Calculated properties

crystal	space group	case	method	remark	result
Ti3Ru2Cu	P4/mmm, no. 123	-	GGA-PBEsol	-	density of states within about 0.4 eV of the Fermi level 0.680 states/eV per atom
SrRu2BGe2	P4/mmm, no. 123	Ba(Sr), 1 out of 4	r²SCAN	-	substitution energy 0.42 eV
Ca2Cu3	-	(10-10) slab, approx. thickness 11 Å, Eu instead of the outermost Ca	GGA-PBEsol	doubtful	density of states within about 0.2 eV of the Fermi level 0.786 states/eV per atom; spin polarisation near the Fermi level 20.36 %
ZrNiSi	Pnma, no. 62	P(i)×, vs. pure elements, 24 atoms/cell	r2SCAN+SOC	-	formation energy 1.39 eV
Mo2Re2S7Se	Pm, no. 6	Vac(S)× (site 1 of 7), supercell of 24 atoms	BEEF-vdW	-	density of states within about 0.4 eV of the Fermi level 0.383 states/eV per atom
BaTiS4	C2/c	-	HSE	-	lattice constant a 7.026 Å; lattice constant b 16.83 Å; lattice constant c 5.682 Å; density 3.112 g/cm³; mean distance to the nearest neighbour 2.319 Å; β of the conventional cell 95.43 °
Mg3TiNi4(110) surface	P4/mmm, no. 123	thickness t = 10.5 Å	GGA-PBEsol	-	theoretical band gap 0.00 eV
Hf2AgCu	P4mm, no. 99	-	HSE	-	theoretical band gap 0.00 eV
Ag2Cu3	P4/nmm, no. 129	-	r²SCAN	-	density of states within about 0.2 eV of the Fermi level 0.300 states/eV per atom
Ba5CaMg4(101) surface	P4/mmm, no. 123	thickness t = 16.7 Å	BEEF-vdW	doubtful: it includes the strain energy of another functional's geometry	surface energy 0.51 J/m²
LiNbO3-type magnesium metatitanate(11-20) surface	-	thickness t = 7.6 Å	HISS	doubtful: it includes the strain energy of another functional's geometry	surface energy 1.55 J/m²
Rb2VSe5	C2	-	HSE	not the ground state	largest spin moment on one atom 1.123 μB